First-principles data

PbS₂Sn (#47), point defect Vac(S) (q = 0) (next to 6 Pb), vs. pure elements, 24 atoms/cell / PET-MAD-S 1.6 (machine-learned potential) / formation energy: 2.80 eV